BH2OC(CF3)(CHC(CF3)(O))* → hfac* + BH2* on Ir(211) (hfac: hexafluoroacetylacetonate) was studied in harmonic transition-state theory on RPBE//rev-vdW-DF2 (remark: a bond is so stretched that an adsorbate may be little more than its pieces; a lower path, on which other bonds change too, may exist; the barrier may be far too high, as the path may not begin at the reactant's lowest pose; further bonds break past the saddle), where its log10 of the rate constant of the forward reaction in s⁻¹ at 200 °C equals 5.2, its log10 of the rate constant of the forward reaction in s⁻¹ at 300 °C equals 6.5 and its log10 of the rate constant of the forward reaction in s⁻¹ at 400 °C equals 7.4. Within harmonic transition-state theory on rev-vdW-DF2, the reaction Ti(N(CH3)2)* → Ti(CH3NCH2)* + H* on Si-terminated TiSi(210) (axes b < c < a) (remark: this method missed its lab check on barriers; the barrier may be too low, as DFT didn't follow the whole path) is found to have a log10 of the rate constant of the forward reaction in s⁻¹ at 200 °C of 5.8, a log10 of the rate constant of the forward reaction in s⁻¹ at 300 °C of 6.9, a log10 of the rate constant of the forward reaction in s⁻¹ at 400 °C of 7.6 and a log10 of the reverse reaction rate per site in s⁻¹ at unit coverages and 300 °C of 8.4. Within harmonic transition-state theory on rev-vdW-DF2, the reaction SiHF2* → SiF2* + H* on W(110) (remark: this method missed its lab check on barriers) is found to have a log10 of the rate constant of the forward reaction in s⁻¹ at 200 °C of 12.5, a log10 of the rate constant of the forward reaction in s⁻¹ at 300 °C of 12.6, a log10 of the rate constant of the forward reaction in s⁻¹ at 400 °C of 12.7 and a log10 of the reverse reaction rate per site in s⁻¹ at unit coverages and 300 °C of 10.9. Within harmonic transition-state theory on r2SCAN+rVV10//rev-vdW-DF2, *CH2C + *O → *CHC + *OH on Mo(321) (remark: the same calculation in rev-vdW-DF2 missed its lab check on barriers) is found to have a log10 of the forward rate constant in site⁻¹ s⁻¹ at 200 °C and unit coverages of 0.2, a log10 of the forward rate constant in site⁻¹ s⁻¹ at 300 °C and unit coverages of 2.5, a log10 of the forward rate constant in site⁻¹ s⁻¹ at 400 °C and unit coverages of 4.2 and a log10 of the reverse reaction rate per site in s⁻¹ at unit coverages and 300 °C of 2.5. Within harmonic transition-state theory on RPBE//rev-vdW-DF2, splitting of chemisorbed MoO2I into adsorbed MoOI and an oxygen adatom on Si-terminated Mo3Si(110) is found to have a log10 of the rate constant of the forward reaction in s⁻¹ at 200 °C of 3.1, a log10 of the rate constant of the forward reaction in s⁻¹ at 300 °C of 4.8, a log10 of the rate constant of the forward reaction in s⁻¹ at 400 °C of 6.0 and a log10 of the reverse reaction rate per site in s⁻¹ at unit coverages and 300 °C of 7.2. Within harmonic transition-state theory on optB88-vdW//rev-vdW-DF2, decomposition of adsorbed AlH(CH2CHCH2) to adsorbed AlH and adsorbed CH2CHCH2 on Al/Ni-terminated NiAl(110) (remark: the same calculation in rev-vdW-DF2 missed its lab check on barriers) is found to have a log10 of the rate constant of the forward reaction in s⁻¹ at 200 °C of 4.4, a log10 of the rate constant of the forward reaction in s⁻¹ at 300 °C of 5.6, a log10 of the rate constant of the forward reaction in s⁻¹ at 400 °C of 6.5 and a log10 of the reverse reaction rate per site in s⁻¹ at unit coverages and 300 °C of 9.4. CH3CH2CH2CH2* → CH3CH2CHCH2* + H* on Ru(0001) was studied in harmonic transition-state theory on r2SCAN+rVV10//rev-vdW-DF2 (remark: the same calculation in rev-vdW-DF2 missed its lab check on barriers), where its log10 of the rate constant of the forward reaction in s⁻¹ at 200 °C equals 13.0, its log10 of the rate constant of the forward reaction in s⁻¹ at 300 °C equals 13.1, its log10 of the rate constant of the forward reaction in s⁻¹ at 400 °C equals 13.0 and its log10 of the reverse reaction rate per site in s⁻¹ at unit coverages and 300 °C equals 6.8. Within harmonic transition-state theory on optB88-vdW//rev-vdW-DF2, the surface reaction SiCl2N(CH3)2(ad) → N(CH3)2(ad) + SiCl2(ad) on Si-terminated TiSi2(021) (C49 phase, axis order a < c < b) (remark: the same calculation in rev-vdW-DF2 missed its lab check on barriers; the barrier may be too low, as DFT didn't follow the whole path) is found to have a log10 of the rate constant of the forward reaction in s⁻¹ at 200 °C of 9.8, a log10 of the rate constant of the forward reaction in s⁻¹ at 300 °C of 10.4, a log10 of the rate constant of the forward reaction in s⁻¹ at 400 °C of 10.9 and a log10 of the reverse reaction rate per site in s⁻¹ at unit coverages and 300 °C of 7.3.